Calculated properties

With RPBE//rev-vdW-DF2, we obtain for cyclo[C(CHC)CHCHCHCHCH]_ads → cyclo[C(CC)CHCHCHCHCH]_ads + H_ads at the molybdenum (111) surface (remark: not checked against measurements) a Δ<sub>r</sub>E for separately adsorbed species of -0.04 eV.